compound	case	method	remark	spread (standard deviation) of initial-state 2p core-level shifts among germanium atoms [eV]
SiO2 on unstrained Si0.25Ge0.75(001)	mean line of the regular Ge atoms inside the Si0.25Ge0.75 in a stack	PBEsol on HSE06 geometries	one small model of the interface; the alloy is an ordered stand-in	0.05